Calculated properties

compound & symmetry & case & method & remark & result \\
\hline
InP & - & P_In-H_i pair, charge +1, C3v symmetry, local vibrational mode: the 2nd highest of 9 found about its light atoms, a bend or wag of H across its bond to P, 2-fold degenerate & HSE06 at r²SCAN's lattice & further local modes may be missing & harmonic wavenumber (64-site cell, one k-point) 738 cm-1 \\
the reaction MoO2I2* → MoO2I* + I* on Si-terminated Mo5Si3(110) & - & - & harmonic transition-state theory on rev-vdW-DF2 & this method missed its lab check on barriers; close to its periodic image, so may depend on the cell's size; it probably has a faster way to split; no saddle, as the path falls straight to the products & log10 of the forward rate constant in s⁻¹ (200 °C) 9.8; log10 of the forward rate constant in s⁻¹ (300 °C) 10.2; log10 of the forward rate constant in s⁻¹ (400 °C) 10.4; log10 of the backward rate constant in s⁻¹ (300 °C, per site at unit coverages) 3.7; log10 of the reaction probability per collision from the gas (300 °C) 0.0 \\
the aqueous cleavage of the Y-O bond of Y(OH)2(H2O)-OY(OH)2(H2O) (a cluster model of Y2O3) by H3PO4 & - & 3 further explicit waters, etchant at 1 mol/L, a path on which the metal first binds the new group & LC-ωPBE-D3(BJ)/SMD//B3LYP-D4 & this method missed its lab check; the metal has fewer neighbors than in many solids, so may react far more easily than its film; the metal may hold too few waters; ωB97M-V's barriers on metals are below measured ones; forms with a further bridge, which can be much lower, were left out & Gibbs energy barrier at 25 °C (largest rise from the reactants or any minimum reached first, even off the path) 50.2 kJ/mol; log10 of the Eyring rate per bond in s⁻¹ (25 °C, 1 mol/L of etchant) 4.0 \\
8-formula-unit BaZrO3 perovskite supercell with 1 Ce substituted for Zr & - & R-3, fully optimized at zero pressure, pseudocubic axes ordered a ≤ b ≤ c, single-domain fixed-cell response at 0 K & DFT-LDA & the same calculation in r2SCAN+rVV10 missed its lab check & mean static permittivity 50.1; static permittivity along a 50.1; static permittivity along b 50.1; static permittivity along c 50.1 \\
reaction in which H2PO4⁻ helps water split the Si–N bond of the silicon nitride model fragment Si(NH2)3-N(SiH3)2 in an aqueous medium & - & with 3 extra explicit water molecules and 1 M etchant, via an associative route & B3LYP-D4/C-PCM & this method missed its lab check; another of the molecules may react from a side branch more easily; a lower path may exist; ωB97M-V's Si-N barriers are far below those from measured etch rates & Gibbs energy rise at 25 °C (between the two points that set ωB97M-V's barrier) 40.8 kJ/mol \\
overall reaction MoF5(g) + (13/4) SiH2I2(g) = MoSi2(s) + (5/4) SiF4(g) + (13/2) HI(g) & - & - & RPBE//rev-vdW-DF2 & this method missed its lab check, putting depositions too far uphill & electronic reaction energy -2.53 eV; reaction free energy with each gas at 1 bar (200 °C) -4.36 eV; reaction free energy with each gas at 1 bar (300 °C) -4.69 eV; reaction free energy with each gas at 1 bar (400 °C) -5.02 eV \\
c-In2O3 & - & v_In-v_O pair, In site surrounded by 6 O atoms averaging 2.19 Å away, m_tot(q = +3) = 2 μB, m_tot(q = +2) = 1 μB & HSE06 hybrid DFT & the same atoms are lower as another defect; the host also self-traps holes; such barriers missed their lab check, and real ones can be far lower & classical capture barrier from the configuration-coordinate curves (hole capture at charge +2) 0.11 eV; Marcus capture barrier (hole capture at charge +2) 0.11 eV \\
amorphous In-Ga-O with In:Ga = 3:1 & - & O atom (bonded to 3 In and 1 Ga; 3.91 Å from the defect) at an O vacancy holding one H (charge +1; as H on metal; the missing O was bonded to 3 In and 1 Ga; nearest metals Ga at 2.0 Å, In at 2.1 Å, In at 2.2 Å, In at 2.4 Å and In at 3.6 Å) & r2SCAN meta-GGA & not checked against measurements; a learned potential made the glass; without the cell's charged background, about 0.2 eV higher per unit of positive charge; with the core hole its sign may differ & initial-state O 1s binding-energy shift (relative to its element's mean in the defect-free film) -0.08 eV; initial-state O 1s binding-energy shift (relative to the same atom without the defect) 0.10 eV \\
Hf & P63/mmc & B_i migration & PBEsol on rescaled r²SCAN geometries & the same calculation in r2SCAN missed its lab check on diffusivities & migration barrier for diffusion within the (001) plane (without zero-point energy) 1.91 eV; migration barrier for diffusion within the (001) plane (with zero-point energy from r2SCAN) 1.87 eV \\
ZnSe & F-43m & copper on the zinc sublattice at the Zn-core 30° Shockley partial dislocation, Burgers vector 1/6⟨112⟩, line along ⟨110⟩, glide plane (111), core structure: glide set, unreconstructed, one defect per 16.0 Å of line & r2SCAN meta-GGA & not checked against measurements & transition level above the bulk valence band (0/-1, in the bulk) 0.48 eV \\
4H-SiC & - & F_C-F_i pair, C_k site, net magnetic moment 1 μB when the charge is +1 and 0 μB when it is 0 & r2SCAN meta-GGA & such values missed their lab check & emission width at 0 K (hole capture at charge 0) 0.27 eV \\
β-Ga2O3 & C2/m & C_O-v_O pair, O sites with 4 Ga ligands, mean bond length 2.01 Å, and 3 Ga ligands, mean bond length 1.87 Å, net spin moment 1 μB when the charge is -1 and 0 μB when it is -2, metastable geometry at charge -1 & DD-r²SCAN + one-dimensional multiphonon theory with HSE06 coupling & one charge is never the lowest (negative U); such values missed their lab check badly, and real capture can be far faster & direct multiphonon capture cross-section at 300 K (electron capture at charge -1) 3.9e-18 cm² \\
a-In–Ga–Zn–O with cation ratio In:Ga:Zn = 3:2:1 & - & O atom (bonded to 3 In and 1 Zn; 1.79 Å from the defect) at interstitial H (charge +1; as a hydroxyl; nearest metals In at 2.3 Å, In at 2.5 Å, In at 2.6 Å, Zn at 2.7 Å and In at 2.8 Å) & r2SCAN meta-GGA & such values missed their lab check; a learned potential made the glass & quadrupole coupling C_Q of ¹⁷O 2.77 MHz; field-gradient asymmetry η 0.65 \\
amorphous In-Ga oxide (In:Ga = 1:5) & - & Ga atom (neighbours O at 1.90, 1.93, 1.94 and 1.99 Å; H at 1.67 Å; nearest metal Ga at 2.94 Å; 1.67 Å from the defect) at an O vacancy holding two H (charge 0; as two H on metals; the missing O was bonded to 3 Ga; nearest metals Ga at 2.0 Å, Ga at 2.1 Å, Ga at 2.5 Å, Ga at 3.4 Å and In at 3.5 Å) & HSE06 ΔSCF on r²SCAN geometries & not checked against measurements; a learned potential made the glass & core-level Ga 2p binding-energy shift (relative to its element's mean in the defect-free film) 0.26 eV \\
HfO2(100) slab & Pca21 & polar orthorhombic structure, axes b < c < a, 15.7 Å slab, relaxed in the 1×1 cell, cut between atomic planes 0.17 Å apart, with O outermost on both sides, for the O atom 1.80 Å below the outermost atom & r2SCAN meta-GGA & may depend on the slab's thickness; not fully relaxed & outward displacement from the bulk site -0.03 Å; lateral displacement from the bulk site 0.26 Å; Bader charge -1.30 e; shortest O-Hf distance 1.968 Å \\
hydroxylated α-cristobalite SiO2(101) (single silanols, 4.9 OH/nm²) & - & reaction La-O-H* + GaMe3 → La-O-GaMe2* + CH4 (next cycle's ligand exchange; following O-H* + LaCp3 → O-La(C5H5)2* + CpH and then O-La(C5H5)2* + H2O → O-La(C5H5)(OH)* + CpH and then O-La(C5H5)(OH)* + H2O → O-La(OH)2* + CpH; the grafted La is bonded to two O and two OH of the surface), calculated in a cell of 1.63 square nanometers & transition-state theory on r²SCAN+rVV10 & this method missed its lab check on barriers; the starting surface has a lower form & log10 of the rate of crossing the barrier in s⁻¹ (from the gas at 1 Torr, per free site, 300 °C) 0.5; log10 of the rate of crossing the barrier in s⁻¹ (from the gas at 1 Torr, per free site, 400 °C) 0.5; log10 of the rate constant of crossing the barrier in s⁻¹ (from the adsorbed state, 100 °C) -4.5; log10 of the rate constant of crossing the barrier in s⁻¹ (from the adsorbed state, 200 °C) -0.8; log10 of the rate constant of crossing the barrier in s⁻¹ (from the adsorbed state, 300 °C) 1.6; log10 of the rate constant of crossing the barrier in s⁻¹ (from the adsorbed state, 400 °C) 3.2 \\
amorphous Al2O3 surface with F at an areal density of 7.2 atoms/nm² & - & F atom (bonded to 2 Al of the surface; F-surface Al 1.75 to 1.78 Å) of reacted F2 (split into 2 × F (on Al)), surface coverage 0.90 nm⁻² & HSE06 ΔSCF on r²SCAN+rVV10 geometries & not checked against measurements; one small patch, and a learned potential made the glass; the surface is metastable, as it has a lower form; other products may be lower & core-level F 1s binding-energy shift (relative to F bonded to F in gaseous F2) -1.68 eV \\
Si dangling bond (Si₂O back-bonds) near the interface of SiO2 with Si0.75Ge0.25(001) strained to the Si lattice & - & 0.7 Å into the Si0.75Ge0.25 from interface 2, total charge +1, reaction: Si-F → bare Si + F in a nearby bond & HISS & one path at one site in one model; not checked against measurements & energy of the final state relative to the neutral passivated site alone and a hole at the valence edge of Si0.75Ge0.25 1.64 eV \\
(10-14) NiCl2 with one additional NiCl2 unit & - & reaction NiBr* + Cl* → NiClBr(g) at the added Ni atom (originally bonded to 4 Cl), simulation cell with a 1.44 nm² cross-section parallel to the surface & HSE06-D3(BJ)//r²SCAN+rVV10 & not checked against measurements & desorption energy of the etch product 1.50 eV \\
Nb(CH3)3Cl2* ⟶ Nb(CH3)3Cl* + Cl* on a 7.8 nm⁻² Cl-precovered, Si-terminated NbSi2(10-12) surface & - & 1.53 nm² of surface per periodic cell & harmonic transition-state theory on rev-vdW-DF2 & this method missed its lab check on clean surfaces' barriers; the surface itself rearranges; an adsorbed state may be short-lived; the layer has a lower arrangement that the search missed; the layer rearranges into a higher form than its reference, and a lower one may exist; may be too fast, as any rise to the separated fragments isn't counted & log10 of the forward rate constant in s⁻¹ (200 °C) -26.5; log10 of the forward rate constant in s⁻¹ (300 °C) -20.4; log10 of the forward rate constant in s⁻¹ (400 °C) -16.0 \\
zinc-blende BN & - & C_B-v_N pair, charge +1, spin 1/2, about C3v symmetry, nucleus: C with 3 N at 1.47 Å, part of the defect and with the most spin & r²SCAN on HSE06 geometries & in a test radical the isotropic part was over 25% off the all-electron value & isotropic ¹³C hyperfine coupling a 431 MHz; axial ¹³C hyperfine coupling b (A∥ = a + 2b) 65.6 MHz \\
near-interfacial H_i defect in an a-Al2O3/a-Si3N4 stack & - & 2.3 Å deep in the amorphous Si3N4 measured from interface #2, number of bonds: 1 to N for charge +1 e, 1 to Al and 1 to Si for charge -1 e & r2SCAN meta-GGA & one site in one model; shallow levels aren't counted; its depth differs with its charge & stable charge with the Fermi level at the VBM of amorphous Si3N4 1 e; stable charge with the Fermi level at the CBM of amorphous Si3N4 -1 e \\
decomposition of SiBrI* into SiI* and Br* over Si/Ti-terminated TiSi2(131) in the C54 phase (lattice constants ordered a < b < c) & - & - & harmonic transition-state theory on rev-vdW-DF2 & this method missed its lab check on barriers; a bond is so stretched that an adsorbate may be little more than its pieces; further bonds break past the saddle & log10 of the forward rate constant in s⁻¹ (200 °C) 12.2; log10 of the forward rate constant in s⁻¹ (300 °C) 12.2; log10 of the forward rate constant in s⁻¹ (400 °C) 12.2 \\
Ag interstitial in a-ZrSiO4 & - & charge q = -1, EF − E_VBM = Eg/2, mean of the per-cell minimum-energy sites & PBEsol on r²SCAN geometries & not checked against measurements; a learned potential made the glass & solution energy (against bulk Ag) 3.37 eV; solution energy (against a free Ag atom) 0.28 eV \\
rutile GeO2 & - & point defect Ni_Ge, charge -2, spin 1, about D2h symmetry, nucleus: Ni with 6 O at 1.99 to 2.01 Å, part of the defect and with the most spin & r²SCAN on HSE06 geometries & not checked against measurements & quadrupole coupling eQVzz/h of ⁶¹Ni -0.86 MHz \\
CH3* + O* -> CH2* + OH* on Rh (100) & - & - & rev-vdW-DF2 & not checked against measurements & reaction energy (each species adsorbed separately) -0.25 eV \\
Si3N4/Al0.25Ga0.75N (polar faces) & - & Si atom (bonded to 4 N at 1.64 to 1.81 Å; 1.6 Å from the defect's centre; 4.3 Å into the amorphous Si3N4 from the interface at the N face (000-1) of Al0.25Ga0.75N) at an N dangling bond (backed by two Si) (charge -1; 3.5 Å into the amorphous Si3N4 from the interface at the N face (000-1) of Al0.25Ga0.75N) in a stack & HSE06 ΔSCF & atoms' shifts narrowly missed their lab check; one small model of the interface; the frozen core made Si's shifts 12% too large in test molecules & core-level Si 2p binding-energy shift (relative to the mean line inside the amorphous Si3N4 without the defect) -1.05 eV \\
first intermediate in the aqueous cleavage of the Ga-O bond of Ga(OH)2(H2O)-OSn(OH)3 (a cluster model of an oxide of In, Ga, Zn or Sn, such as IGZO or ITO) by oxalic acid & - & 3 further explicit waters, etchant at 1 mol/L, a path on which the metal first binds the new group; at this point: with the bond whole and a new group other than water on the metal & ωB97M-V/SMD//B3LYP-D4 & - & Ga-O Wiberg bond order (bond to the leaving group) 0.44 \\
In vacancy near the Al2O3/As-terminated In0.5Ga0.5As(001) interface & - & 8.4 Å into the In0.5Ga0.5As from interface 2, the lower As-terminated (001) face of In0.5Ga0.5As against Al2O3, at a site bonded to 4 As, Fermi level at the VBM of In0.5Ga0.5As, against tetragonal In & HSE06 hybrid DFT & one site in one model; a broken-symmetry spin state; a hybrid's energy for a metal is a doubtful reference; not checked against measurements & formation energy (charge -1) 3.78 eV \\
La at the Σ3 (112)[1-10] symmetric tilt grain boundary in bcc Mo & - & one solute atom per 0.73 nm² & r2SCAN meta-GGA & not checked against measurements & free-surface segregation energy from a substitutional site in bulk Mo (negative if bound) (solute left where the cleavage finds it) -4.86 eV \\
amorphous Hf2Si2O5N2 & - & reaction Si-N + HCl → Si-Cl + H-N of one molecule with one Si-N bond, at one 1.75 Å bond picked for a low transition state, with the attacked Si bonded to 2 O and 2 N, and the leaving N to 3 Si at angles of 110° and 120° to the bond & transition-state theory on r²SCAN+rVV10 & not checked against measurements; a learned potential made the glass; other bonds change too; the search is unsure in glasses with a metal; the attacked bond doesn't fully break; a higher saddle may lie on the way; no tunnelling or back reaction & log10 of the rate per bond in s⁻¹ (in equilibrium with the gas at 1 bar, 400 °C) -5.0; log10 of the rate per bond in s⁻¹ (in equilibrium with the gas at 1 bar, 900 °C) -0.7 \\
Ru(CO)2(a) → Ru(CO)(a) + CO(a), RuAl(110), Al/Ru termination & - & - & harmonic transition-state theory on r²SCAN+rVV10//rev-vdW-DF2 & the same calculation in rev-vdW-DF2 missed its lab check on barriers; the slab's lower magnetic state isn't used & log10 of the forward rate constant in s⁻¹ (200 °C) 8.8; log10 of the forward rate constant in s⁻¹ (300 °C) 9.6; log10 of the forward rate constant in s⁻¹ (400 °C) 10.2; log10 of the backward rate constant in s⁻¹ (300 °C, per site at unit coverages) 12.7 \\